Simulation summary

ωB97M-V/C-PCM//B3LYP-D4 with no outer waters gives the aqueous equilibrium [Ni(H2O)6]²⁺ + C2H7NO ⇌ [Ni(C2H7NO)(H2O)4]²⁺ + 2 H2O (ligand, in any protonation state: ethanolamine) (remark: the same calculation in ωB97M-V/SMD missed its lab check) a log10 of the binding constant at 25 °C of 9.8. ωB97M-V/C-PCM//B3LYP-D4 with no outer waters gives the formation of [Al(C₂H₆O₂)(H₂O)₅]³⁺ from [Al(H₂O)₆]³⁺ and C₂H₆O₂ in water with loss of H₂O (ligand, in any protonation state: ethylene glycol) (remark: the same calculation in ωB97M-V/SMD missed its lab check) a log10 of the binding constant at 25 °C of 2.1. PBE0-D3(BJ)/SMD//B3LYP-D4 with 12 explicit outer waters predicts that the aqueous equilibrium [Bi(H2O)8]³⁺ + C2H3N3 ⇌ [Bi(C2H3N3)(H2O)7]³⁺ + H2O (ligand, in any protonation state: 1,2,4-triazole) (remark: the same calculation in ωB97M-V/SMD missed its lab check; the method's mean absolute error on like measurements is 2.2 log units) has a log10 of the binding constant at 25 °C of 0.8. r²SCAN-D4/SMD//B3LYP-D4 with no outer waters gives the reaction [FeCl₅(H₂O)]²⁻ + Cl⁻ ⇌ [FeCl₆]³⁻ + H₂O in aqueous solution (remark: the same calculation in ωB97M-V/SMD missed its lab check; the method's mean absolute error on like measurements is 8.8 log units) a log10 of the binding constant at 25 °C of -5.3.